self-trapped holes (a peroxide at charge +2) in amorphous In-Zn oxide (In:Zn = 5:1), on atoms within a few Å of an O site at the top of the valence band, originally bonded to In at 2.16 Å, In at 2.16 Å, In at 2.25 Å, In at 2.49 Å / HSE06 (remark: a learned potential made the glass; not checked against measurements, and a related check on crystals missed; a single hole may be bound too weakly; one site in one model) / (1+/2+) defect level below the bottom of the conduction band 0.84 eV / (0/1+) defect level below the bottom of the conduction band 1.35 eV / (1+/2+) defect level above the top of the valence band 1.19 eV / (0/1+) defect level above the top of the valence band 0.68 eV
β-Ga2O3, Zn-Hf pair (Zn_Ga–Hf_Ga), charge +1, spin 1/2, on the Ga site with 4 O at a mean 1.84 Å and the Ga site with 6 O at a mean 2.00 Å, about C1 symmetry, nucleus: O with 3 Ga at 1.87 to 2.03 Å, 2.38 Å from the atom with the most spin / HSE06 / ¹⁷O principal hyperfine coupling constant (smallest in magnitude) -13.4 MHz / ¹⁷O principal hyperfine coupling constant (middle by magnitude) -13.5 MHz / ¹⁷O A-tensor eigenvalue of largest magnitude -143 MHz / core correction A_1c to the ¹⁷O Fermi-contact hyperfine coupling 37.1 MHz
a-HfAl2O5, reaction Hf-O + NH3 → Hf-NH2 + H-O of one molecule with one Hf-O bond, at one 1.95 Å bond picked for a low transition state, with the attacked Hf bonded to 6 O, and the leaving O to 1 Al and 1 Hf at an angle of 161° to the bond, at the transition state / r2SCAN+rVV10 (remark: a learned potential made the glass; other bonds change too; the attacked bond doesn't fully break) / Bader effective charge of the Hf being attacked 2.60 e / AIM charge on the departing oxygen atom -1.42 e / Bader charge on the N atom of the molecule -1.58 e / partial charge (Bader) on the transferred H 0.56 e
HfO2/Si(001) stack, Si atom (bonded to 1 Cl at 2.14 Å and 3 Si at 2.31 to 2.41 Å; bonded to the added Cl; 1.0 Å into the Si from the interface) at a Si dangling bond (backed by three Si) with added Cl (charge 0; at the interface) in a stack / HSE06 ΔSCF (remark: atoms' shifts narrowly missed their lab check; one small model of the interface; the frozen core made Si's shifts 12% too large in test molecules) / Si 2p core-level binding-energy shift ΔE_B from the average peak position inside the pristine silicon 0.72 eV
Co [Fm-3m], interstitial O paired with F sitting off-centre in the Co vacancy, supercell with 108 lattice sites / RPBE on rescaled r2SCAN geometries (remark: not checked against measurements; may include binding to the vacancy beside F; the interaction reaches far, so further shells and periodic images may matter) / E_b of the most stable configuration found (E_b > 0 for attraction) 1.038 eV
BPSG (Si28B6P4O75 model, Si:B:P = 14:3:2), reaction P=O + HCl → P(Cl)-OH of one molecule with one P=O bond, attack on P at one representative 1.45 Å double bond whose O is attached to 1 P, with P–O distances of 1.45, 1.57, 1.57 and 1.58 Å around the attacked atom / r2SCAN+rVV10 (remark: this method missed its lab check on reaction energies; the glass is a bond-switching model) / ΔG_r (T = 25 °C, p_i = 1 bar for every gas) 1.37 eV / ΔG_r (T = 400 °C, p_i = 1 bar for every gas) 1.95 eV / ΔG_r (T = 900 °C, p_i = 1 bar for every gas) 2.71 eV
anatase TiO2 with 1 Y for Ti and 1 Sb for Ti in 16 formula units, lowest arrangement found, stress-free, space group C2, the ideal anatase cell's axes a ≤ b / r2SCAN+rVV10 (remark: not checked against measurements; the cell is polar, so this may be a frozen ferroelectric's response; includes local shifts around the defects) / ionic polarisation (point-charge model, formal valences) 1.8 μC/cm2
amorphous In-Ga-Zn oxide (In:Ga:Zn = 3:2:1), Ga atom (with a share of the trapped electrons; neighbours O at 1.90 and 1.90 Å; nearest metal Zn at 2.55 Å; 2.42 Å from the defect) at an O vacancy holding one H (charge -1; as H on metal; the missing O was bonded to 2 In and 1 Ga; nearest metals In at 1.9 Å, In at 2.1 Å, Ga at 2.4 Å, Ga at 3.3 Å and Ga at 3.4 Å) / HSE06 on r2SCAN geometries (remark: such values missed their lab check; a learned potential made the glass; it may ionize in a larger cell; metals trap two of the electrons, and in HSE06 such forms are almost never as stable as charge +1) / ⁷¹Ga quadrupolar coupling constant C_Q 49.0 MHz / EFG asymmetry parameter η 0.50
amorphous oxide of In and Ga in the atomic ratio 2:1, In atom (bonded to 7 O; 2.75 Å from the defect) at interstitial H (charge -1; as a hydroxyl; nearest metals Ga at 2.3 Å, In at 2.4 Å, In at 2.5 Å, In at 2.7 Å and In at 2.8 Å) / LAK on r2SCAN geometries (remark: such values missed their lab check, which had only other elements; a learned potential made the glass; it may ionize in a larger cell; metals trap two of the electrons, and in HSE06 such forms are almost never as stable as charge +1) / C_Q (e²qQ/h) of ¹¹⁵In -178 MHz
Ge(111):H (1 H per top Ge), etch step (*Ge)GeCl3 + HF(g) → *GeH + GeCl3F(g) (HF breaking the last Ge-Ge back bond), 1.25 nm² supercell / transition-state theory on RPBE//r2SCAN+rVV10 (remark: r2SCAN+rVV10 missed its lab check on barriers) / log10 of the reaction rate per free site in s⁻¹ from the gas phase at 1 Torr and 25 °C -32.8 / log10 of the reaction rate per free site in s⁻¹ from the gas phase at 1 Torr and 250 °C -17.6 / log10 of the reaction rate per free site in s⁻¹ from the gas phase at 1 Torr and 600 °C -9.4
hydroxylated monoclinic ZrO2(-111), with 4.5 bridging OH per nm², reaction O-H* + Sn(NMe2)4 → O-Sn(NMe2)3* + HNMe2 (first ligand exchange), 1.33 nm² cell / r2SCAN+rVV10 / E_HOMO − E_vac of the slab after the reaction step with any gaseous product removed -5.18 eV / post-reaction slab LUMO (vs. vacuum, any volatile product removed) -1.85 eV / change in outward dipole moment per cell from the pre-reaction to the post-reaction surface (any gaseous product removed) 0.45 e Å
amorphous In-Ga-Zn oxide (In:Ga:Zn = 4:2:3), O atom (neighbours Ga at 1.83 Å (which has 3 O), In at 2.11 Å (6 O), In at 2.14 Å (4 O); 2.7 Å from the defect) at an O vacancy with one H 3.5 Å away (charge 0; as H on metal; the missing O was bonded to 1 In, 1 Ga and 2 Zn; the metals nearest to the vacant site are In at 1.7 Å, In at 2.2 Å, In at 2.3 Å, Zn at 2.9 Å and Ga at 3.4 Å) / LAK on r2SCAN geometries (remark: a learned potential made the glass; this form is never the stable one in HSE06) / s-channel spin population in the atom's projector augmented-wave sphere 0.004 electrons / p component of the local spin magnetization in the PAW sphere 0.039 electrons
CdMg3Te4 [P-43m], Mg-site Ag (Ag_Mg), ordered alloy, elemental reference states for all atomic chemical potentials / r2SCAN+rVV10 with HSE06 band edges (remark: not checked against measurements) / E_form (E_F at midgap) 2.29 eV / most stable charge state with the Fermi level at midgap -1 e
a-In–Ga–Zn–O with cation ratio In:Ga:Zn = 5:1:6, In atom (bonded to 5 O at 2.06 to 2.23 Å), defect-free, melt-quenched sample 7 / HSE06 on r2SCAN geometries (remark: such values missed their lab check, which had only other elements; a learned potential made the glass) / C_Q (e²qQ/h) of ¹¹⁵In -153 MHz
Si2N2O [Cmc21], B on Si's site next to F on O's site, charge -1, spin 1/2, about C1 symmetry, nucleus: N with 3 Si at 1.70 to 1.80 Å, 1.8 Å from the atom with the most spin / r2SCAN on HSE06 geometries (remark: this charge is never the stable one; in a test radical the isotropic part was over 25% off the all-electron value) / isotropic ¹⁴N hfcc 6.76 MHz / nitrogen-14 anisotropic hyperfine parameter (A∥ − a)/2 0.72 MHz
a-Nb2O5, reaction Nb-O + CH3OH → Nb-OCH3 + H-O of one molecule with one Nb-O bond, a single typical 1.83 Å bond between the attacked Nb (bound to 5 O) and the leaving O (bound to 2 Nb, bond angle 136°) / r2SCAN+rVV10 (remark: barely checked against measurements; a learned potential made the glass; other bonds change too; probably about 0.2 eV too low, to judge by coupled cluster on molecules; the search is unsure in glasses with a metal; the attacked bond doesn't fully break; includes a lasting rearrangement of the glass; the search may have missed a lower form) / transition-state energy relative to the gas-phase molecule and pristine glass 0.55 eV
a-In–Ga–Zn–O with cation ratio In:Ga:Zn = 1:3:2, metal atom (of those within 4 Å) whose 1s level changes most at an O vacancy (charge +2) / LAK ΔSCF on r2SCAN geometries (remark: not checked against measurements; a learned potential made the glass; without the cell's charged background, about 0.2 eV higher per unit of positive charge; some sites include a lasting rearrangement of the glass) / average Zn 2p chemical shift at 13 zinc sites from the mean zinc binding energy in the defect-free film 0.30 eV / lowest Zn 2p chemical shift from the mean zinc binding energy in the defect-free film (13 sites where the atom is zinc) -0.62 eV / highest Zn 2p core-level shift among 13 Zn sites, relative to the mean Zn 2p binding energy of the defect-free film 1.25 eV / Zn 2p ⟨ΔE_b⟩ over the 4 sites with bonds to 3 O (zero at the mean Zn binding energy of the film without defects) 0.75 eV / Zn 2p ⟨ΔE_b⟩ over the 7 sites with bonds to 4 O (zero at the mean Zn binding energy of the film without defects) 0.02 eV
decomposition of Al(CH3)2Cl* to Al(CH3)Cl* + CH3* on CH2CHCH2-covered Al/Ir-terminated IrAl(110) at 2.9 CH2CHCH2/nm², 1.02 nm² surface supercell / harmonic transition-state theory on optB88-vdW//rev-vdW-DF2 (remark: the same calculation in rev-vdW-DF2 missed its lab check on clean surfaces' barriers; no saddle, and the path may rise further; may be too fast, as any rise to the separated fragments isn't counted) / log10 of the forward rate constant in s⁻¹ at 200 °C 8.8 / log10 of the forward rate constant in s⁻¹ at 300 °C 9.5 / log10 of the forward rate constant in s⁻¹ at 400 °C 9.9 / decadic logarithm of the reactive sticking coefficient at 300 °C in the absence of blocking by the layer 0.0
interstitial O near the interface of Al2O3 on Al0.25Ga0.75N(0001), 5.9 Å into the Al0.25Ga0.75N from interface 1, the Ga face, (0001), of Al0.25Ga0.75N against Al2O3, bonded to 1 Al + 3 Ga at charge +2, bonded to 1 Al + 2 Ga at charge -2 / HSE06 (remark: one site in one model; its depth differs with its charge) / net spin magnetic moment in charge state -2 0.00 μB / nearest-neighbor distance of the O atom, to Al, charge state -2 1.771 Å / IAO charge on the oxygen atom (q = -2) -0.89 e
Si on Ga's site with added H near the interface of Si3N4 on the polar faces of GaN, 5.9 Å into the GaN from interface 1, the Ga face, (0001), of GaN against Si3N4 / TASK (remark: one site in one model; the passivant doesn't stay bonded at the defect; the same calculation in HSE06 missed its lab check) / energy of the +2/0 transition level relative to the valence-band edge of GaN 1.98 eV
amorphous In-Ga-Zn oxide (In:Ga:Zn = 5:1:3), O atom (bonded to 2 In and 1 Zn; 2.89 Å from the defect) at an O vacancy holding one H (charge +1; as H on metal; the missing O was bonded to 3 In and 1 Zn; nearest metals Zn at 1.9 Å, In at 2.1 Å, In at 2.2 Å, In at 2.8 Å and Zn at 3.0 Å) / LAK on r2SCAN geometries (remark: such values missed their lab check; a learned potential made the glass) / C_Q (e²qQ/h) of ¹⁷O 4.58 MHz
amorphous oxide of In and Ga in the atomic ratio 3:1, Ga atom (bonded to 4 O; 3.45 Å from the defect) at an O vacancy (charge 0; the missing O was bonded to 3 In and 1 Ga; nearest metals Ga at 1.6 Å, In at 2.0 Å, In at 2.3 Å, In at 2.7 Å and Ga at 3.4 Å) / r²SCAN (remark: such values missed their lab check; a learned potential made the glass; it may ionize in a larger cell) / ⁷¹Ga quadrupolar coupling constant C_Q 11.6 MHz / EFG asymmetry parameter η 0.86
beta-Si3N4 [P63/m], Si-site Hf (Hf_Si), charge state -2, free-carrier scattering neglected, directionally averaged / HSE06 (partly with r2SCAN force constants) + T-matrix and Boltzmann transport (remark: the same calculation in r2SCAN missed its lab check on dopants that give free carriers; the defect's scattering is probably a little low; this method makes the pure crystal's conductivity far too high) / κ_L at 300 K with 1 × 10¹⁷ defects/cm³ 202 W/(m K) / k_L (300 K, defect conc. 1e18 cm⁻³) 187 W/(m K) / phonon thermal conductivity at 300 K and a defect density of 1 × 10¹⁹ cm⁻³ 126 W/(m K) / 300 K lattice thermal conductivity at a defect density of 1E20 cm-3 47.9 W/(m K)
a free-standing (100) film of 6 cation layers cut from cubic (fluorite, Fm-3m) CeO2, with 3 HF taken up on each face per 29 Å² cell / r2SCAN+rVV10 (remark: not checked against measurements; some molecules are loosely bound and turn easily; sensitive to the arrangement of H; the k-mesh can miss a band edge) / ionization energy averaged over both surfaces 7.73 eV / EA (average of both surfaces) 5.66 eV / computed band-gap energy (counting any surface states) 2.07 eV